First-principles data

DD-PBE0 on HSE06 geometries gives a pair made of Hf-site Sn and O-site N in monoclinic HfO₂ (charge +2, spin 1/2, on the O site with 3 Hf at a mean 2.08 Å, about C1 symmetry, nucleus: N with 1 O at 1.39 Å and 2 Hf at 2.14 to 2.24 Å, part of the defect and with the most spin) an isotropic ¹⁴N hyperfine coupling a of 31.8 MHz, an axial ¹⁴N hyperfine coupling b (A∥ = a + 2b) of 40.2 MHz, a quadrupole coupling eQVzz/h of ¹⁴N of -7.13 MHz and a net spin on the atom (in its Voronoi cell) of 0.778 electrons.
rev-vdW-DF2 on r²SCAN+rVV10 geometries gives one In atom on free-standing monolayer 1H-MoS2 with two S vacancies, one in each face and as close as they can be, at 2% biaxial tension (remark: the same calculation in r2SCAN+rVV10 missed its lab check) a binding energy (at its deepest site, against the free atom, positive if bound) of 2.52 eV, an energy relative to the free atom (at the transition state for passing through) of 0.44 eV, an energy relative to an adatom on the pristine sheet (at its deepest site) of -0.94 eV and an energy relative to an adatom on the pristine sheet (at the transition state for passing through) of 2.01 eV.